Crystal & Symmetry & Case & Theory & Remark & Result \\
\hline
diamond cubic Si & Fd-3m & Sb on Si's site next to interstitial Si, net spin 1 μB at charge +2 and 0 μB at charge +1 & HSE06 & it has rearranged away from the named sites; the pair isn't bound at some charges; from an extrapolated curve; such barriers missed their lab check, and real ones can be far lower & classical capture barrier from the configuration-coordinate curves (hole capture at charge +1) 0.01 eV \\
β-Si3N4 & P63/m & Ge on Si's site next to Hf on Si's site, net spin 1 μB at charge -1 and 0 μB at charge -2, in a metastable form at charge -2 & HISS & one charge is never the lowest (negative U); such barriers missed their lab check, and real ones can be far lower & classical capture barrier from the configuration-coordinate curves (electron capture at charge -1) 0.05 eV; Marcus capture barrier (electron capture at charge -1) 0.06 eV \\
tetragonal SrTiO3 & I4/mcm & Cr on Ti's site, net spin 0 μB at charge +2 and 1 μB at charge +1 & r2SCAN & the same atoms are lower as another defect; depends on the cell's size; may include a distortion of the host itself; from an extrapolated curve; such barriers missed their lab check, and real ones can be far lower & classical capture barrier from the configuration-coordinate curves (electron capture at charge +2) 0.30 eV \\
ordered Hf$_{0.5}$Zr$_{0.5}$O$_{2}$ & Pc & Zn$_\text{Hf}$, total magnetic moment 0 μB for q = 0 and 1 μB for q = -1 & HSE06 & one charge is never the lowest (negative U); one vibration describes it poorly; from an extrapolated curve; such barriers missed their lab check, and real ones can be far lower & classical capture barrier from the configuration-coordinate curves (electron capture at charge 0) 0.03 eV; Marcus capture barrier (electron capture at charge 0) 0.00 eV \\
wurtzite GaN & P63mc & Li on Ga's site next to Sc on Ga's site, net spin 1 μB at charge -1 and 0 μB at charge -2 & r2SCAN & such barriers missed their lab check, and real ones can be far lower & classical capture barrier from the configuration-coordinate curves (electron capture at charge -1) 0.43 eV \\
4H-SiC & P63mc & Ti on Si's site next to a vacancy of Si, on the hexagonal site of Si and the quasi-cubic site of Si, net spin 3 μB at charge -1 and 2 μB at charge -2 & DD-r²SCAN & the same atoms are lower as another defect; the spin is unsure; the carrier moves to other atoms on the way, and a lower barrier may exist; from an extrapolated curve; such barriers missed their lab check, and real ones can be far lower & classical capture barrier from the configuration-coordinate curves (electron capture at charge -1) 1.45 eV \\
rutile (TiO$_{2}$) & - & Rh$_\text{Ti}$, net spin moment of 2 μB for the +1 charge state and 1 μB for the 0, metastable (not ground-state) structure at +1 and 0 & HISS & depends on the cell's size; such barriers missed their lab check, and real ones can be far lower & classical capture barrier from the configuration-coordinate curves (electron capture at charge +1) 1.66 eV; Marcus capture barrier (electron capture at charge +1) 1.68 eV \\
zinc-blende Si$_{0.5}$Ge$_{0.5}$ & - & V$_\text{Ge}$-V$_\text{Ge}$ complex, ordered-alloy cell, N↑ − N↓ equivalent to 0 μB with defect charge 0 and 1 μB with defect charge -1 & DD-r²SCAN & the same atoms are lower as another defect; the spin is unsure; may be a broken-symmetry spin state; from an extrapolated curve; such barriers missed their lab check, and real ones can be far lower & classical capture barrier from the configuration-coordinate curves (hole capture at charge -1) 0.20 eV \\
diamond (C) & - & Ag$_\text{C}$, total magnetic moment 2 μB for q = -1 and 1 μB for q = -2 & HSE06 & the spin is unsure; from an extrapolated curve; such barriers missed their lab check, and real ones can be far lower & classical capture barrier from the configuration-coordinate curves (electron capture at charge -1) 1.48 eV \\
α-quartz SiO$_{2}$ & - & Al$_\text{Si}$-V$_\text{O}$ complex, net spin moment: 0 μB for charge +1, 1 μB for charge 0, metastable defect configuration for charge +1 & HSE06 & it has rearranged away from the named sites; one charge is never the lowest (negative U); the carrier changes its orbital on the way; one vibration describes it poorly; such barriers missed their lab check, and real ones can be far lower & classical capture barrier from the configuration-coordinate curves (hole capture at charge 0) 0.11 eV; Marcus capture barrier (hole capture at charge 0) 0.06 eV \\
c-In$_{2}$O$_{3}$ & - & Ga$_\text{In}$-V$_\text{In}$ complex, 6-fold O-coordinated In site (mean distance 2.19 Å) and 6-fold O-coordinated In site (mean distance 2.19 Å), total magnetic moment 2 μB for q = +1 and 1 μB for q = 0 & r2SCAN & the same atoms are lower as another defect; the host also self-traps holes; such barriers missed their lab check, and real ones can be far lower & classical capture barrier from the configuration-coordinate curves (hole capture at charge 0) 0.01 eV; Marcus capture barrier (hole capture at charge 0) 0.01 eV \\
alpha-Al2O3 & R-3c & F on O's site next to a vacancy of O, net spin 0 μB at charge +3 and 1 μB at charge +2, in a metastable form at charge +3 & HSE06 & the pair isn't bound at some charges; such barriers missed their lab check, and real ones can be far lower & classical capture barrier from the configuration-coordinate curves (electron capture at charge +3) 2.28 eV; Marcus capture barrier (electron capture at charge +3) 1.93 eV; classical capture barrier from the configuration-coordinate curves (hole capture at charge +2) 0.38 eV; Marcus capture barrier (hole capture at charge +2) 0.34 eV \\
rhombohedral perovskite LaAlO3 & - & bismuth-for-aluminum substitution, total spin moment of 0 μB in the +2 charge state and 1 μB in the +1 charge state & DD-r²SCAN & one charge is never the lowest (negative U); such barriers missed their lab check, and real ones can be far lower & classical capture barrier from the configuration-coordinate curves (electron capture at charge +2) 0.21 eV; Marcus capture barrier (electron capture at charge +2) 0.26 eV; classical capture barrier from the configuration-coordinate curves (hole capture at charge +1) 1.20 eV; Marcus capture barrier (hole capture at charge +1) 0.82 eV \\
rutile SnO$_{2}$ & - & Pt$_\text{Sn}$, total magnetic moment 1 μB for q = +1 and 0 μB for q = 0 & DD-r²SCAN & such barriers missed their lab check, and real ones can be far lower & classical capture barrier from the configuration-coordinate curves (electron capture at charge +1) 1.09 eV; Marcus capture barrier (electron capture at charge +1) 1.33 eV; classical capture barrier from the configuration-coordinate curves (hole capture at charge 0) 0.11 eV; Marcus capture barrier (hole capture at charge 0) 0.08 eV \\
zinc-blende GaP & F-43m & interstitial H, net spin 0 μB at charge +1 and 1 μB at charge 0, in a metastable form at charge 0 & DD-r²SCAN & one charge is never the lowest (negative U); such barriers missed their lab check, and real ones can be far lower & classical capture barrier from the configuration-coordinate curves (hole capture at charge 0) 1.30 eV; Marcus capture barrier (hole capture at charge 0) 1.74 eV \\
baddeleyite-type HfO$_{2}$ & - & Si$_\text{Hf}$-V$_\text{O}$ complex, 3-fold Hf-coordinated O site, mean distance 2.08 Å, total magnetic moment 0 μB for q = +2 and 1 μB for q = +1 & HSE06 & one charge is never the lowest (negative U); the host also self-traps holes; such barriers missed their lab check, and real ones can be far lower & classical capture barrier from the configuration-coordinate curves (hole capture at charge +1) 1.98 eV; Marcus capture barrier (hole capture at charge +1) 1.57 eV \\
hexagonal La2O3 & P-3m1 & vanadium (V, which isn't a vacancy) on La's site, net spin 0 μB at charge +2 and 1 μB at charge +1 & r2SCAN & the host also self-traps holes; such barriers missed their lab check, and real ones can be far lower & classical capture barrier from the configuration-coordinate curves (hole capture at charge +1) 0.22 eV; Marcus capture barrier (hole capture at charge +1) 0.17 eV \\
MgO & Fm-3m & Pt$_\text{Mg}$, total magnetic moment 1 μB for q = -1 and 0 μB for q = -2 & DD-r²SCAN & one vibration describes it poorly; such barriers missed their lab check, and real ones can be far lower & classical capture barrier from the configuration-coordinate curves (electron capture at charge -1) 0.04 eV; Marcus capture barrier (electron capture at charge -1) 0.02 eV; Marcus capture barrier (hole capture at charge -2) 1.97 eV \\
monoclinic Ga$_{2}$O$_{3}$ & - & H$_\text{i}$-O$_\text{i}$ complex, net spin moment: 1 μB for charge 0, 0 μB for charge -1, metastable defect configuration for charge 0 & DD-r²SCAN & one charge is never the lowest (negative U); the carrier changes its orbital on the way; such barriers missed their lab check, and real ones can be far lower & classical capture barrier from the configuration-coordinate curves (electron capture at charge 0) 0.05 eV; Marcus capture barrier (electron capture at charge 0) 0.12 eV \\
rutile GeO$_{2}$ & P4$_{2}$/mnm & Tc$_\text{Ge}$, total magnetic moment 3 μB for q = 0 and 2 μB for q = -1 & HISS & such barriers missed their lab check, and real ones can be far lower & classical capture barrier from the configuration-coordinate curves (electron capture at charge 0) 0.01 eV; Marcus capture barrier (electron capture at charge 0) 0.01 eV \\
Si2N2O & Cmc21 & Cr on Si's site, net spin 3 μB at charge -1 and 4 μB at charge -2 & r2SCAN & such barriers missed their lab check, and real ones can be far lower & classical capture barrier from the configuration-coordinate curves (electron capture at charge -1) 0.00 eV; Marcus capture barrier (electron capture at charge -1) 0.00 eV \\
zinc-blende GaAs & F-43m & Fe on Ga's site, net spin 5 μB at charge 0 and 4 μB at charge -1 & HISS & such barriers missed their lab check, and real ones can be far lower & classical capture barrier from the configuration-coordinate curves (hole capture at charge -1) 0.01 eV; Marcus capture barrier (hole capture at charge -1) 0.01 eV \\
monoclinic ZrO2 & P21/c & As on O's site, on the O site with 4 Zr neighbours at a mean 2.21 Å, net spin 0 μB at charge +5 and 1 μB at charge +4, in a metastable form at charge +5 & HSE06 & it has rearranged away from the named sites; one charge is never the lowest (negative U); an unsure charge correction; the carrier changes its orbital on the way; one vibration describes it poorly; the host also self-traps holes; such barriers missed their lab check, and real ones can be far lower & classical capture barrier from the configuration-coordinate curves (hole capture at charge +4) 0.02 eV; Marcus capture barrier (hole capture at charge +4) 0.01 eV \\
diamond-cubic Ge & Fd-3m & As$_\text{Ge}$-P$_\text{Ge}$ complex, net spin moment: 1 μB for charge +1, 0 μB for charge 0, metastable defect configuration for charge 0 & r2SCAN & the pair isn't bound at some charges; from an extrapolated curve; such barriers missed their lab check, and real ones can be far lower & classical capture barrier from the configuration-coordinate curves (electron capture at charge +1) 0.08 eV; Marcus capture barrier (electron capture at charge +1) 0.03 eV; classical capture barrier from the configuration-coordinate curves (hole capture at charge 0) 0.03 eV; Marcus capture barrier (hole capture at charge 0) 0.06 eV \\